Simulation summary

We ran HSE06 hybrid DFT on AlGa3Co4 [R-3m] (at 4.5 GPa) and found that its density of states within about 0.2 eV of the Fermi level is 0.245 states/eV per atom. We ran r2SCAN meta-GGA on Zn4Cu3Mn [P4/mmm] (remark: doubtful: it relaxed to a cell whose proportions differ from the given one's by over 8%) and found that its density of states within about 0.2 eV of the Fermi level is 0.303 states/eV per atom, its spin polarisation near the Fermi level is -13.87 % and its largest spin moment on one atom is 3.767 μB. We ran r2SCAN meta-GGA on BiSnSc4Te2 [P2/m] and found that its density of states within about 0.2 eV of the Fermi level is 0.337 states/eV per atom. We ran HSE06 hybrid DFT on PbW3 [Pm-3n] (+1.5% biaxial strain in the (111) plane) and found that its density of states within about 0.2 eV of the Fermi level is 0.442 states/eV per atom.